Zn2SeTe in Cm, (010) surface, 8.3 Å film / LDA / electron affinity (EA): 3.8 eV
rhombohedral ordered Cd₀.₇₅Zn₀.₂₅S₀.₇₅Te₀.₂₅ in No. 160, (112̄0) surface, 12.4 Å thin film / PBEsol / electron affinity (EA): 4.7 eV